Simulation summary

Compound	Symmetry	System	Functional	Remark	Result
Ag2Ti2P2S11	Pnma, orthorhombic	(001) face, top layer 2 S, then 2 Ag	r2SCAN+rVV10	-	surface energy 0.25 J/m²
2H-SiC	-	Li_i center	HSE06 hybrid DFT	-	transition level above valence band (+1/0) 3.11 eV; transition level below conduction band (+1/0) 0.05 eV
Ba2OSe	Pmn2_1, orthorhombic	H_i center	r2SCAN+rVV10 with HSE06 band edges	-	transition level above valence band (+1/-1) 2.08 eV; transition level below conduction band (+1/-1) 0.82 eV
Zn2GeSiN4	I-4	Ni on Zn's site, site 2c at 0 0.5 0.25, in equilibrium with the phases into which the crystal would decompose	r2SCAN with HSE06 band edges	-	formation energy with Fermi level at valence band top (charge +2) 2.07 eV; formation energy with Fermi level at valence band top (charge +1) 1.42 eV; formation energy with Fermi level at valence band top (charge 0) 2.56 eV; formation energy with Fermi level at valence band top (charge -1) 5.87 eV; formation energy with Fermi level at valence band top (charge -2) 10.65 eV
Yb2Pb	P6_3/mmc, hexagonal	(10-10) face, top layer YbPb, then 2 Yb	r2SCAN meta-GGA	-	outer atoms move out from slab middle (Pb) -0.08 Å; outer atoms move out from slab middle (Yb) 0.18 Å
ZnWO4	P2/c, monoclinic	oxygen diffusion via vacancies, ion charge: -2, path: the easiest	r2SCAN on a learned potential's paths	-	migration barrier 0.96 eV
CdTe	-	migration of the Cl_Te–V_Te pair, +3 charge state	r2SCAN meta-GGA	The guest and the vacancy have formal charges of one sign, so they may repel, and be kept together only by the definition; The lowest form's or the saddle's largest moves, in the smaller cell and then in HSE06, add up to over 0.8 Å, so HSE06's value is less sure	migration barrier (in all three dimensions) 1.09 eV; top of the highest hop in which the guest moves 0.51 eV
La2Ni2In	Pbam, orthorhombic	(010) face, top layer La, then Ni	r2SCAN meta-GGA	-	tensile surface stress averaged over directions 1.0 N/m
La6Ti3S14	P3	(01-11) surface, ending in LaS over LaS and S	r2SCAN meta-GGA	-	work function 2.68 eV
Tm2Al3Si2	C2/m, monoclinic	(010) face, top layer Tm2Al3Si2, then Tm2Al3Si2	r2SCAN meta-GGA	-	work function 4.01 eV
MgCdGe2As4	I-4, tetragonal	(101) face, top layer a half-occupied layer of As, then Mg, from the bulk band edges	r2SCAN+rVV10	-	ionization potential 4.71 eV
AgGaGeO4	I-4	(110) surface, ending in O over Ge, from the bulk band edges	r2SCAN meta-GGA	-	ionization potential 7.41 eV
Ca3InP3	Pnma, orthorhombic	(101) face, top layer Ca, then Ca, P and P	r2SCAN meta-GGA	-	surface energy 0.86 J/m²
Ba3Sc2O5S	P4/mmm	(113) surface, ending in half a plane of Sc2S over 2 O, from the bulk band edges	r2SCAN meta-GGA	-	electron affinity -0.16 eV
Ba4Mn3O10	Cmce, orthorhombic	(001) face, top layer a half-occupied layer of O, then BaMnO2, Ba, 2 O, Mn, 2 O, Ba, BaMnO2, 2 O and Mn	r2SCAN+U	-	moment within spheres of topmost atoms (Mn) 2.36 μB
ordered SiSe0.5S1.5	Cm, monoclinic	V_Se center	r2SCAN+rVV10 with HSE06 band edges	-	unpaired electrons (charge 0) 0.00; unpaired electrons (charge -1) 1
Ti2Ag	I4/mmm	(103) surface, ending in Ti2Ag over Ti2Ag	r2SCAN meta-GGA	-	tensile surface stress averaged over directions 1.6 N/m
Ta2Sb2S7	Imm2, orthorhombic	N_S center, Wyck. 4d, x/a = 0, y/b = 0.11, z/c = 0.85	r2SCAN+rVV10 with HSE06 band edges	further charges may be stable	unpaired electrons (charge 0) 1; unpaired electrons (charge -1) 0.00
BaZnOS	Cmcm	(001) surface, ending in half a plane of BaZnS over O	r2SCAN meta-GGA	-	computed gap at face 2.69 eV
tetradymite Bi2Te2S	-	V_Bi center, growth conditions giving the lowest defect formation energy	r2SCAN+rVV10 with HSE06 band edges	-	formation energy with Fermi level at valence band top (charge +3) 0.86 eV; formation energy with Fermi level at valence band top (charge +2) 0.99 eV; formation energy with Fermi level at valence band top (charge +1) 0.88 eV; formation energy with Fermi level at valence band top (charge -1) 2.17 eV; formation energy with Fermi level at valence band top (charge -2) 2.37 eV; formation energy with Fermi level at valence band top (charge -3) 2.52 eV
Sr(AsF6)F	P-1, triclinic	(001) face, top layer F, then F	r2SCAN meta-GGA	-	tensile surface stress averaged over directions 0.6 N/m
Gd2GeI2	P-3m1	-	r2SCAN+rVV10	-	exfoliation energy 13.6 meV/Å²; exfoliation energy 43 meV/atom; exfoliation energy from a better stacking 14.0 meV/Å²; layer ionisation energy 4.84 eV
α-Tb2S3	-	Li_i center, growth conditions giving the lowest defect formation energy	r2SCAN with HSE06 band edges	Its formation energy is below zero at every Fermi level, so either the crystal takes up this defect in bulk, or a competing phase that would limit it isn't listed	formation energy with Fermi level in mid gap -0.77 eV
MgPdPt2O6	Cmmm, orthorhombic	V_O center, defect at 8p (0.21, 0.37, 0), chemical potentials at which the host's decomposition phases coexist	r2SCAN with HSE06 band edges	further charges may be stable	formation energy with Fermi level in mid gap 1.27 eV